DFT results

formula; symmetry; system; method; remark; result
ordered In0.75Ga0.25As; No. 156; Sn_Ga, site fraction 1/4; DFT (r2SCAN); -; "a-axis lattice constant 4.276 Å; c lattice constant 13.95 Å; doped-site bond distance d_avg, averaged over the 4 nearest neighbours 2.707 Å; per-atom volume change ΔV/V_0 1.881 %"
GeSi3C; No. 166; (11-20) slab, d_slab = 3.6 Å; DFT (LDA); doubtful; electronic DOS in a window of about ±0.2 eV centered on the Fermi energy 0.505 states/eV per atom
Ba2CaRuO6; No. 225; -; r²SCAN+D3(BJ)-ATM; not the ground state; "electronic DOS in a window of about ±0.4 eV centered on the Fermi energy 0.334 states/eV per atom; electron spin polarization in an energy window around E_F 97.37 %; largest on-site spin moment 1.199 Bohr magnetons"
π-Mg3FeAl9Si5; -; -; hybrid DFT (HSE06); -; electronic DOS in a window of about ±0.4 eV centered on the Fermi energy 0.174 states/eV per atom